formula	space group	theory	mean free path of electrons at 300 K in r2SCAN [nm]
cubic magnesium silver antimonide	F-43m, no. 216	phonons alone in r2SCAN, at 300 K	17.2
tetragonal PdPtCuGa	P4/nmm, no. 129	phonons alone in r2SCAN, at 300 K	20.0
cubic Li2MgAl	F-43m, no. 216	phonons alone in r2SCAN, at 300 K	16.7
monoclinic SrCu2Sn2	C2/m, no. 12	phonons alone in r2SCAN, at 300 K	8.9